Q: What does transition-state theory on r2SCAN+rVV10 give for the Mo monomer on monolayer MoS2 (remark: this method missed its lab check on barriers; functionals disagree on its spin)?
A: The Γ_hop per path in the easiest direction at 25 °C is 2.7e+09 s⁻¹, the Γ_hop per path in the easiest direction at 100 °C is 1.1e+10 s⁻¹, the Γ_hop per path in the easiest direction at 250 °C is 5.7e+10 s⁻¹ and the Γ_hop per path in the easiest direction at 400 °C is 1.4e+11 s⁻¹.

Q: What does scalar-relativistic ωB97M-V give for an isolated system of one neutral beryllium atom and one neutral cobalt atom (lowest electronic state found, relative to the separate atoms) (remark: not checked against measurements)?
A: The E_int at R = 0.1 Å is 7791.2 eV, the E_int at R = 0.125 Å is 5448.6 eV, the E_int at R = 0.15 Å is 3989.4 eV, the E_int at R = 0.2 Å is 2304.5 eV, the E_int at R = 0.25 Å is 1417.6 eV and the E_int at R = 0.3 Å is 918.6 eV.

Task: estimate the r2SCAN+rVV10 result for adsorbed BCl3 on amorphous HfO2 at an OH coverage of 6.7 groups per nm² (coverage 0.84 per nm², intact) (remark: one small patch, and a learned potential made the glass; a bond of the surface opens).
Answer: shortest Cl_ads–Hf_surf bond distance 2.83 Å, shortest B_ads–O_surf bond distance 1.40 Å, d_min(H···Cl) for O-H···Cl hydrogen bonds donated by the surface 2.05 Å and largest-magnitude change in B-Cl bond length on adsorption (signed) 0.232 Å

Task: estimate the HSE06-D3(BJ)//r2SCAN+rVV10 result for the reaction InCl3(g) → InCl2* + Cl* (dissociative adsorption; the two halves go to neighbouring atoms of two dimers in one row) at whichever two nearby dimer atoms give the lowest path (bare Si and bare Si) on clean Si(001)-2×1 (2.36 nm² cell) (remark: not checked against measurements; a state with two lone dangling bonds may have a lower, spin-polarized form; other bonds change too; the path was followed in a higher electronic state).
Answer: product energy referenced to the separated reactants -3.79 eV